Si(110), with one H on each top Si atom, etch step (*Si)(*SiH)2SiCl + H2O(g) → (*Si)(*SiH)SiCl(OH) + *SiH2 (H2O breaking the Si-Si chain bond), 1.25 nm² cell by r2SCAN+rVV10 (remark: this method missed its lab check on barriers) -> activation barrier (from the adsorbed state) 2.40 eV, transition-state energy (relative to the separated reactants) 2.22 eV, reverse barrier 1.68 eV
amorphous SiO2 with 4.1 OH per nm², etch step (*O)SiF3 + SF4(g) → *OSF3 + SiF4(g) (SF4 breaking the last Si-O back bond; once the site has reacted with 2 HF), at the Si that starts bonded to F at 1.56, F at 1.57, F at 1.57 and O at 1.60 Å, whose 1.60 Å bond breaks, 1.45 nm² cell by r2SCAN+rVV10 (remark: this method missed its lab check on barriers; one patch of a glass that a learned potential made; one site of one small amorphous model; the surface is metastable, as it has a lower form) -> activation barrier (from the adsorbed state) 0.52 eV, transition-state energy (relative to the separated reactants) 0.02 eV, reverse barrier (from an intermediate) 0.22 eV